[PBEsol ΔSCF on r2SCAN+rVV10 geometries] clean C54-TiSi2(001) slab, surface Ti atom (bonded to 8 Si, and to Cl of the adsorbate; 0.1 Å above the adsorbate-free surface's top heavy atom; one of 2 alike) beside reacted SiCl2 (split into Si (on Si and Ti) and 2 × Cl (on Ti)), coverage = 0.64/nm2 (remark: its lab check passed, but had no case like this; the thin slab distorts; the surface is metastable, as it has a lower form; its calibration, in a metal, may not carry over; other products may be lower): Ti 2p3/2 binding energy (referenced to the Fermi level, calibrated to one measured line) = 454.17 eV
[HSE06 ΔSCF on r2SCAN+rVV10 geometries] hydroxyl-covered anatase TiO2(001) with a terminal OH density of 4.7 × 10¹⁴ cm⁻², Ti atom (in Br2HOTi; bonded to O and 2 Br, and to 2 O of the surface) of the adsorbed product of the step O-TiBr3* + H2O → O-TiBr2(OH)* + HBr (earlier: TiBr4 binds at O-H and loses Br as HBr), coverage = 0.78/nm2 (remark: its lab check passed, but had no case like this; the real surface's full reconstruction is left out; its calibration, in a metal, may not carry over; the product may have lower forms; less sure for a transition metal in a compound): Ti 2p3/2 binding energy (referenced to the vacuum level of the adsorbate-free surface, calibrated to one measured line) = 462.98 eV
[PBEsol ΔSCF on r2SCAN+rVV10 geometries] bare TiN(100), surface Ti atom (bonded to 5 N, and to N of the adsorbate; level with the adsorbate-free surface's top heavy atom; one of 3 alike) beside the adsorbed product of the step ZrCp(NMe2)3 → Zr(C5H5)(NMe2)2* + NMe2*, coverage 0.86 per nm² (remark: its lab check passed, but had no case like this; the program warned about the relaxation's electronic state; its calibration, in a metal, may not carry over; the product may have lower forms): Ti 2p3/2 binding energy (referenced to the Fermi level, calibrated to one measured line) = 454.82 eV